DFT results

Within r²SCAN, CeThSi4 in I-4m2 is found to have a formation energy of -0.64 eV per atom.
Within r²SCAN, the (100) surface of VWNi6 in Pmm2 is found to have a surface energy of 2.55 J/m².
Within r2SCAN, at 300 K with vibrations, FeCo7 in Fm-3m is found to have a volume at 300 K with vibrations by r2SCAN of 11.07 Å³ per atom.
Within r²SCAN, the (11-20) surface of wurtzite gallium arsenide in P63mc is found to have a surface energy of 0.63 J/m². As measured, GaAs (zinc-blende, F-43m) has a surface energy of 0.86 J/m² ((110) face).
Within r2SCAN, from the Fermi surface, Co5Ga in C2/m is found to have a mean plasma frequency of 5.68 eV.
The (011) surface of Mo3Mn3B4 in Amm2 was studied in r²SCAN, where its surface energy equals 2.83 J/m².
Cr5Se6S2 in C2/m was studied in r²SCAN, where its volume equals 20.0 Å³ per atom.
LuAsO4 in I41/amd was studied in HSE, where its electronic permittivity equals 3.24, its lowest optical vibration at Γ equals 104 cm⁻¹ and its highest vibration at Γ, with the longitudinal shift equals 959 cm⁻¹.